Calculated properties

## CuAl (C2/m), Mg on Cu's site, the 4i Cu site whose nearest neighbor is Al at 2.49 Å, cell with β = 125°
r2SCAN meta-GGA results
remark: not checked against measurements
formation energy relative to that of Mg's most stable site (extreme Cu-rich limit, where a native defect costs no energy): 1.23 eV
formation energy relative to that of Mg's most stable site (extreme Al-rich limit, where a native defect costs no energy): 0.33 eV
formation energy relative to that of Mg's most stable site (chemical potentials midway between their two extremes): 0.78 eV

## NiSi (nickel monosilicide) (Pnma, #62), magnesium atom occupying a silicon lattice site (MgSi)
DFT (PBEsol) results
remark: not checked against measurements
formation energy relative to that of Mg's most stable site (extreme Ni-rich limit, where a native defect costs no energy): 0.00 eV
formation energy relative to that of Mg's most stable site (extreme Si-rich limit, where a native defect costs no energy): 0.66 eV
formation energy relative to that of Mg's most stable site (chemical potentials midway between their two extremes): 0.00 eV

## CoSi (P213), Mg on Si's site
r2SCAN meta-GGA results
remark: not checked against measurements
formation energy relative to that of Mg's most stable site (extreme Co-rich limit, where a native defect costs no energy): 0.00 eV
formation energy relative to that of Mg's most stable site (extreme Si-rich limit, where a native defect costs no energy): 0.50 eV
formation energy relative to that of Mg's most stable site (chemical potentials midway between their two extremes): 0.00 eV

## CoSi2 (cobalt disilicide) (Fm-3m, #225), magnesium atom occupying a silicon lattice site (MgSi)
DFT (PBEsol) results
remark: not checked against measurements
formation energy relative to that of Mg's most stable site (extreme Co-rich limit, where a native defect costs no energy): 0.00 eV
formation energy relative to that of Mg's most stable site (extreme Si-rich limit, where a native defect costs no energy): 0.31 eV
formation energy relative to that of Mg's most stable site (chemical potentials midway between their two extremes): 0.10 eV

## TiSi2 (titanium disilicide) (Fddd, #70), magnesium atom occupying a titanium lattice site (MgTi), with a the shortest axis and c the longest
r2SCAN meta-GGA results
remark: not checked against measurements
formation energy relative to that of Mg's most stable site (extreme Ti-rich limit, where a native defect costs no energy): 2.24 eV
formation energy relative to that of Mg's most stable site (extreme Si-rich limit, where a native defect costs no energy): 0.00 eV
formation energy relative to that of Mg's most stable site (chemical potentials midway between their two extremes): 0.00 eV

## Ru2Al3 (I4/mmm, #139), magnesium atom occupying an aluminum lattice site (MgAl), the 2a Al site
RPBE results
remark: not checked against measurements
formation energy relative to that of Mg's most stable site (extreme Ru-rich limit, where a native defect costs no energy): 0.00 eV
formation energy relative to that of Mg's most stable site (extreme Al-rich limit, where a native defect costs no energy): 0.86 eV
formation energy relative to that of Mg's most stable site (chemical potentials midway between their two extremes): 0.00 eV

## RhAl (rhodium aluminide) (Pm-3m, #221), magnesium atom occupying an aluminum lattice site (MgAl)
r2SCAN meta-GGA results
remark: not checked against measurements
formation energy relative to that of Mg's most stable site (extreme Rh-rich limit, where a native defect costs no energy): 0.00 eV
formation energy relative to that of Mg's most stable site (extreme Al-rich limit, where a native defect costs no energy): 0.00 eV
formation energy relative to that of Mg's most stable site (chemical potentials midway between their two extremes): 0.00 eV

## MoSi2 (moly disilicide) (I4/mmm, #139), magnesium atom occupying a silicon lattice site (MgSi)
r2SCAN meta-GGA results
remark: not checked against measurements
formation energy relative to that of Mg's most stable site (extreme Mo-rich limit, where a native defect costs no energy): 0.00 eV
formation energy relative to that of Mg's most stable site (extreme Si-rich limit, where a native defect costs no energy): 2.91 eV
formation energy relative to that of Mg's most stable site (chemical potentials midway between their two extremes): 0.00 eV

## Al3Nb (niobium trialuminide) (I4/mmm, #139), magnesium atom occupying a niobium lattice site (MgNb), D022 structure
DFT (PBEsol) results
remark: not checked against measurements; may not be converged with the cell's size
formation energy relative to that of Mg's most stable site (extreme Al-rich limit, where a native defect costs no energy): 0.00 eV
formation energy relative to that of Mg's most stable site (extreme Nb-rich limit, where a native defect costs no energy): 2.94 eV
formation energy relative to that of Mg's most stable site (chemical potentials midway between their two extremes): 0.89 eV

## RuAl (Pm-3m), Mg on Ru's site
r2SCAN meta-GGA results
remark: not checked against measurements
formation energy relative to that of Mg's most stable site (extreme Ru-rich limit, where a native defect costs no energy): 0.69 eV
formation energy relative to that of Mg's most stable site (extreme Al-rich limit, where a native defect costs no energy): 0.00 eV
formation energy relative to that of Mg's most stable site (chemical potentials midway between their two extremes): 0.00 eV

## Al3Zr (zirconium trialuminide) (I4/mmm, #139), magnesium atom occupying an aluminum lattice site (MgAl), the 4d Al site, D023 structure
DFT (PBEsol) results
remark: not checked against measurements
formation energy relative to that of Mg's most stable site (extreme Al-rich limit, where a native defect costs no energy): 1.01 eV
formation energy relative to that of Mg's most stable site (extreme Zr-rich limit, where a native defect costs no energy): 0.00 eV
formation energy relative to that of Mg's most stable site (chemical potentials midway between their two extremes): 0.00 eV

## Al3Ti (titanium trialuminide) (I4/mmm, #139), magnesium atom occupying an aluminum lattice site (MgAl), the 4d Al site, D022 structure
RPBE results
remark: not checked against measurements
formation energy relative to that of Mg's most stable site (extreme Al-rich limit, where a native defect costs no energy): 1.26 eV
formation energy relative to that of Mg's most stable site (extreme Ti-rich limit, where a native defect costs no energy): 0.14 eV
formation energy relative to that of Mg's most stable site (chemical potentials midway between their two extremes): 0.14 eV